Ag₄Cu, film with its surfaces parallel to the (0001) planes, parent-cubic {111} orientation, thickness of about 11 Å, with replacement of the outermost silver by gold; PBEsol+D3 (remark: doubtful); work function: 5.1 eV
Al₂Ni₂PtRu, film with its surfaces parallel to the (110) planes, thickness: approx. 8 Å; DFT (r2SCAN); work function: 4.9 eV